Computed values

the addition MoO<sub>2</sub>I<sub>2</sub>(g) + NH<sub>3</sub>(g) → Mo(NH<sub>2</sub>O)(OH)I<sub>2</sub>(g) was studied in ωB97M-V//ωB97X-D3(BJ) (remark: not checked against measurements; part of the path wasn't followed, so the barrier may be higher), where its TS enthalpy at 298 K vs. separated reactants (triplet path, step 1 of 2) equals 256.7 kJ/mol. the gas-phase dissociative electron attachment e⁻ + SnMe(NH2) → SnMe + NH2⁻ was studied in r²SCAN-D4//ωB97X-D3(BJ) (remark: not checked against measurements), where its thermodynamic threshold energy at 0 K equals 2.59 eV. Within r²SCAN+rVV10, w-AlN with 18.8% Zr and 6.25% compensating vacancies on the cation sublattice (zero stress, single Al<sub>36</sub>Zr<sub>9</sub>N<sub>48</sub> SQS, monodomain state) is found to have a clamped-ion piezoelectric constant e33 of -0.41 C/m², an ionic contribution to the piezoelectric coefficient e33 of 2.33 C/m² and a clamped-ion elastic constant C33 of 407 GPa. Within rev-vdW-DF2, the band of the Ge-H stretch of GeH bonded to Ge and two Si (one mode per cell) at the reacting site before the step Si-H* + MoO2Cl2 → Si-MoO2Cl* + HCl on hydrogen-terminated Si<sub>0.5</sub>Ge<sub>0.5</sub>(100) (2×1 reconstruction, one hydrogen atom at each end of every dimer) (supercell cross-section 1.2 nm²) (remark: one random arrangement of the alloy) is found to have a harmonic wavenumber of 1973 cm^-1.